tetragonal HfPdFeGa (#119) by rev-vdW-DF2 (remark: doubtful: it includes the strain energy of another functional's geometry) → formation energy -0.48 eV/atom
hexagonal Sr2Ni4Mg3Zn3 (#191) by LDA (VWN) (remark: doubtful: it includes the strain energy of another functional's geometry) → energy relative to the Cmmm order 11.35 meV/atom
monoclinic Pd8SbP2 (#12) by PET-MAD-S 1.6 (machine-learned potential) → formation energy -0.49 eV/atom
tetragonal In2VAsO8 (#82) by CHGNet 0.3.0 (machine-learned potential) → bulk modulus 123 GPa
tetragonal Pt4Au2InGa (#123) by LDA (remark: doubtful: it includes the strain energy of another functional's geometry) → formation energy -0.28 eV/atom
monoclinic Hg4Se3S (#6) by LDA → median energy of the optical transitions 3.704 eV
monoclinic TiPtRu2Si4 (#6) by PBEsol → theoretical band gap 0.00 eV
CF2OS (P21/c) by HSE06+D3(BJ) → formation energy -1.12 eV/atom
hexagonal TiMoP2 (#194) by LDA (VWN) → density of states within about 0.2 eV of the Fermi level 0.519 states/eV per atom
orthorhombic BaLa2O4 (#63), +0.75% uniaxial deformation along [100] by r2SCAN → longest distance from La to its first shell of neighbours 2.570 Å, mean transverse strain -0.184 %
cubic PuS (#221) by LDA → formation energy -1.64 eV/atom; vs experimental value: PuS (Fm-3m): formation enthalpy = -105 kcal/mol (298 K)
GeSi7C2 (Imm2), +2.25% shear strain between [010] and [001] by PBEsol → density of states within about 0.2 eV of the Fermi level 0.096 states/eV per atom, energy relative to the unstrained cell 2.485 meV/atom, shear stress 2.273 GPa
Mg4Sn3GeAs8 (P1), +1% uniaxial strain along [001] by r2SCAN → hole mass (harmonic mean over directions) 0.243 m_e, energy relative to the unstrained cell 0.530 meV/atom, uniaxial stress, positive in tension 0.653 GPa
delta-WN by LDA (remark: doubtful: it includes the strain energy of another functional's geometry) → formation energy -0.53 eV/atom; vs experimental value: formation enthalpy = -24.5 kJ/mol (δ, WC-type, 298 K)
Os4IrCoSi2 (P-4m2) by PET-OMat-S (machine-learned potential) (remark: without LO-TO splitting) → highest zone-center phonon frequency 259 cm-1
rhombohedral Mg2Mn2S3Te (#160) by PET-OMat-S (machine-learned potential) → elastic constant C44 13.72 GPa, Poisson's ratio (Hill average) 0.347, longitudinal speed of sound in a polycrystal 4.791 km/s, transverse speed of sound in a polycrystal 2.316 km/s, elastic Debye temperature 264.6 K
2H-YCuO2 (#194), (0001) plane strained biaxially by -3% by r²SCANh → onset of strong absorption (10 per μm) 3.936 eV, reflectance at 589 nm 13.47 %, refractive index at 589 nm 2.159, extinction coefficient at 589 nm 0.000, refractive index at 193 nm 1.661, extinction coefficient at 193 nm 0.442
rhombohedral Y2Zr2Rh3 (#166), (0001) plane strained biaxially by -1% by r2SCAN → density of states within about 0.2 eV of the Fermi level 0.564 states/eV per atom, energy relative to the unstrained cell 1.933 meV/atom, mean in-plane stress, positive in tension -1.277 GPa
NbNiSi3 (Cmmm) by vdW-DF3-opt2 → density of states within about 0.2 eV of the Fermi level 0.520 states/eV per atom
orthorhombic Cu3AsTe4 (#31), (001) plane strained biaxially by -0.75% by PBEsol → density of states within about 0.4 eV of the Fermi level 0.432 states/eV per atom, energy relative to the unstrained cell 1.052 meV/atom, mean in-plane stress, positive in tension -0.795 GPa
tetragonal LiSr2AgO4 (#123) by r2SCAN → formation energy -2.05 eV/atom
Na2TeF6 (P312) by r2SCAN → lattice constant a 5.730 Å, lattice constant c 4.677 Å, density 3.591 g/cm³, mean distance to the nearest neighbour 2.132 Å
tetragonal MgLaAgSi2 (#119) by r2SCAN → volume 20.4 Å³/atom
kyanite (Al2SiO5) (#2), (001) in-plane biaxial strain of +2%, no out-of-plane cell relaxation by r2SCAN → mean distance to the nearest neighbour 1.725 Å